bare amorphous Al2O3 substrate, C atom (bonded to 3 H and C) of intact adsorbed EtSH, coverage 0.90 per nm² by PBEsol ΔSCF on r2SCAN+rVV10 geometries (remark: not checked against measurements; one small patch, and a learned potential made the glass; at best metastable, as a reacted form is lower) -> C 1s core-electron binding energy shift (ΔCEBE) from C bonded to 3 H and C in an isolated EtSH molecule -0.01 eV
bare Ir(111), C atom (bonded to 2 H, N and C) of intact adsorbed HNEtMe, coverage 0.98 per nm² by PBEsol ΔSCF on r2SCAN+rVV10 geometries (remark: not checked against measurements) -> core-level C 1s binding-energy shift (relative to C bonded to 2 H, N and C in gaseous HNEtMe, after adding the adsorbate-free surface's work function) -0.27 eV
bare Pd(111) surface, C atom (in C2H5; bonded to 2 H and C, and to Pd of the surface; one of 2 alike) of reacted GaEt3 (split into C2H5Ga (on Pd) and 2 × C2H5 (on Pd)), coverage 0.95 per nm² by RPBE ΔSCF on r2SCAN+rVV10 geometries (remark: not checked against measurements; other products may be lower) -> core-level C 1s binding-energy shift (relative to C bonded to 2 H, C and Ga in gaseous GaEt3, after adding the adsorbate-free surface's work function) -1.14 eV
SiO2 on polar 4H-SiC surfaces, C atom (bonded to 1 C at 1.47 Å and 3 Si at 1.70 to 1.97 Å; bonded to the added C; 5.5 Å into the 4H-SiC from the interface at the Si face (0001) of 4H-SiC) at interstitial C (charge -2; 6.6 Å into the 4H-SiC from the interface at the Si face (0001) of 4H-SiC) in a stack by PBEsol ΔSCF on HSE06 geometries (remark: atoms' shifts narrowly missed their lab check; one small model of the interface) -> C 1s BE shift vs. the same atom without the defect -2.35 eV, C 1s core-level shift in the initial-state approximation, with respect to the same atom in the absence of the defect -2.16 eV, screening part of the defect-induced C 1s core-level shift (same atom, with vs. without the defect) -0.19 eV
bare W(110) surface, C atom (bonded to H and 2 C, and to W of the surface; C-C 1.47 to 1.49 Å, C-surface W 2.11 Å) of intact adsorbed Mo(C6H6)2, coverage 0.88 per nm² by r2SCAN ΔSCF on r2SCAN+rVV10 geometries (remark: not checked against measurements; partly dissociated, with a bond stretched by over 18%) -> core-level C 1s binding-energy shift (relative to C bonded to H, 2 C and Mo in gaseous Mo(C6H6)2, after adding the adsorbate-free surface's work function) -1.08 eV, initial-state part of the C 1s shift (relative to C bonded to H, 2 C and Mo in gaseous Mo(C6H6)2, after adding the adsorbate-free surface's work function) 1.36 eV, final-state (screening) part of the C 1s shift (relative to C bonded to H, 2 C and Mo in gaseous Mo(C6H6)2, after adding the adsorbate-free surface's work function) -2.44 eV
zinc-blende ZnS(110) with 1 H2S per top Zn (⅓ dissociated into SH and H), C atom (in C5H16NSi, which has no bond to the surface; bonded to 3 H and Si; one of 3 alike) of reacted SiMe3(NMe2) (turned into C5H16NSi (with H from the slab, with no bond to the surface)), coverage 0.82 per nm² by r2SCAN ΔSCF on r2SCAN+rVV10 geometries (remark: not checked against measurements; the surface is metastable, as it has a lower form; other products may be lower) -> E_B(C 1s) − E_B(C 1s of C bonded to 3 H and one Si in SiMe3(NMe2) gas) 0.81 eV, initial-state contribution to ΔE_B(C 1s), referenced to the C site with one Si and 3 H neighbors in (CH3)3SiN(CH3)2(g) 1.73 eV, screening part of the carbon 1s core-level shift measured from C with 3 H and one Si as bonded neighbours in SiMe3(NMe2) vapour -0.92 eV
bare Cu(111) surface, C atom (in CH3; bonded to 3 H, and to 3 Cu of the surface; one of 2 alike) of the adsorbed product of the step AlMe* → Al* + Me* (earlier: AlMe3 monomer dissociates at its bond to Me, then the fragment gives Me to the face), coverage 1.14 per nm² by r2SCAN ΔSCF on r2SCAN+rVV10 geometries (remark: not checked against measurements; the product may have lower forms) -> C 1s CLS (reference: C bonded to 3 H and Al in TMAl gas, WF of the adsorbate-free surface added) -0.98 eV, initial-state part of the C 1s shift (relative to C bonded to 3 H and Al in gaseous AlMe3, after adding the adsorbate-free surface's work function) 2.26 eV, final-state (screening) part of the C 1s shift (relative to C bonded to 3 H and Al in gaseous AlMe3, after adding the adsorbate-free surface's work function) -3.24 eV
OH-terminated α-cristobalite SiO2(101) bearing 4.9 single Si–OH groups per square nanometer, C atom (in a molecule with no bond to the surface; bonded to 3 H and C) of intact adsorbed (1,3-cyclohexadiene)(methylcyclopentadienyl)iridium, coverage 0.61 per nm² by r2SCAN ΔSCF on r2SCAN+rVV10 geometries (remark: not checked against measurements) -> core-level C 1s binding-energy shift (relative to C bonded to 3 H and C in gaseous Ir(MeCp)(chd)) -0.29 eV, initial-state part of the C 1s shift (relative to C bonded to 3 H and C in gaseous Ir(MeCp)(chd)) 0.29 eV, final-state (screening) part of the C 1s shift (relative to C bonded to 3 H and C in gaseous Ir(MeCp)(chd)) -0.58 eV
clean TiN(100) slab, C atom (in C9H17N2Zr; bonded to H, 2 C and Zr; one of 5 alike) of the adsorbed product of the step ZrCp(NMe2)3 → Zr(C5H5)(NMe2)2* + NMe2*, coverage 0.86 per nm² by RPBE ΔSCF on r2SCAN+rVV10 geometries (remark: not checked against measurements; the program warned about the relaxation's electronic state; the product may have lower forms) -> core-level C 1s binding-energy shift (relative to C bonded to H, 2 C and Zr in gaseous ZrCp(NMe2)3, after adding the adsorbate-free surface's work function) -1.95 eV
HfO2(-111) (monoclinic, clean surface), C atom (in C3H9OSi; bonded to 3 H and Si; C-Si 1.88 Å) of reacted SiMe3(OH) (split into C3H9OSi (on Hf) and H (on O)), coverage 0.76 per nm² by r2SCAN ΔSCF on r2SCAN+rVV10 geometries (remark: not checked against measurements; other products may be lower) -> core-level C 1s binding-energy shift (relative to C bonded to 3 H and Si in gaseous SiMe3(OH)) -0.84 eV, initial-state part of the C 1s shift (relative to C bonded to 3 H and Si in gaseous SiMe3(OH)) 0.55 eV, final-state (screening) part of the C 1s shift (relative to C bonded to 3 H and Si in gaseous SiMe3(OH)) -1.39 eV
bare Rh(111) surface, C atom (bonded to 3 H and Pt, and to Rh of the surface) of intact adsorbed Pt(MeCp)Me3, coverage 1.01 per nm² by PBEsol ΔSCF on r2SCAN+rVV10 geometries (remark: not checked against measurements; partly dissociated, with a bond stretched by over 18%) -> C 1s binding energy plus the adsorbate-free surface's work function, minus the 1s binding energy of C bonded to 3 H and Pt in gas-phase Pt(MeCp)Me3 -0.61 eV
bare amorphous InGaZnO4, C atom (bonded to 3 H and Si; C-Si 1.85 Å) of intact adsorbed SiMe3(NHSiMe3), coverage 0.86 per nm² by PBEsol ΔSCF on r2SCAN+rVV10 geometries (remark: not checked against measurements; one small patch, and a learned potential made the glass; a bond of the surface opens) -> core-level C 1s binding-energy shift (relative to C bonded to 3 H and Si in gaseous SiMe3(NHSiMe3)) -0.39 eV